Within rev-vdW-DF2, Ni(CH3CH(CH2)CH3)(tmeda)Cl adsorbed on Al-terminated Ni2Al3(10-11) (tmeda: tetramethylethylenediamine) (remark: some starts fell apart, so it may be short-lived) is found to have a shortest C–Al bond length between adsorbate and surface of 2.08 Å, a shortest Cl–Al bond length between adsorbate and surface of 2.29 Å, an adsorbate Ni–C bond length of 2.19 Å, an adsorbate Ni–H bond length of 1.82 Å, an adsorbate C–H bond length of 1.14 Å and a longest intra-adsorbate C-C bond length of 1.54 Å.